transition-state theory on optB88-vdW//r2SCAN+rVV10 run on amorphous Al2O3 with 7.2 OH per nm², reaction O-H* + InMe3 → O-InMe2* + CH4 (InMe3 = trimethylindium), 1.11 nm² cell, gas at 10 Pa (remark: r2SCAN+rVV10 missed its lab check on sticking probabilities; includes a surface proton's move; one patch of a glass that a learned potential made; the slab has a lower form; with estimated vibrations) finished: kB T² d ln k/dT for the reaction from the adsorbed state at 250 °C = 0.24 eV, log10 of the rate constant from the adsorbed state in s⁻¹ at 250 °C = 10.7